Simulation summary

TiPdGe (space group P$\bar{6}$2m, no. 189), uniaxial strain ε = +1.6% along [0001] by r2SCAN meta-GGA -> mean transverse strain ε$_{trans}$ -0.578 %
Hf$_{4}$NbS$_{8}$Te$_{2}$ (space group P3m1, no. 156), uniaxial strain ε = +1% along [11$\bar{2}$0] by r²SCAN+rVV10 -> mean transverse strain ε$_{trans}$ -0.193 %
Ruddlesden-Popper Ba$_{4}$Zr$_{3}$S$_{10}$ (space group I4/mmm, no. 139), uniaxial strain ε = -3% along [110] by HSE06 hybrid DFT -> mean transverse strain ε$_{trans}$ 0.913 %
CdZn$_{5}$S$_{6}$ (space group R3, no. 146), uniaxial strain ε = +1.5% along [11$\bar{2}$0] by HSE06 hybrid DFT -> mean transverse strain ε$_{trans}$ -0.453 %
MnFe6Ge6 (space group P6/mmm), -2% uniaxial strain along [11-20] by r2SCAN meta-GGA -> mean transverse strain ε$_{trans}$ 0.462 %
Hf$_{3}$CoNi$_{2}$Si$_{3}$ (space group P3m1, no. 156), uniaxial strain ε = +1.5% along [0001] by r2SCAN meta-GGA -> mean transverse strain ε$_{trans}$ -0.464 %
GaBN2 (space group P-4m2), +2% uniaxial strain along [110] by HSE06 hybrid DFT -> mean transverse strain ε$_{trans}$ -0.550 %
Ti$_{5}$Ta (space group P$\bar{6}$2m, no. 189), uniaxial strain ε = +1.2% along [0001] by r2SCAN meta-GGA -> mean transverse strain ε$_{trans}$ -0.336 %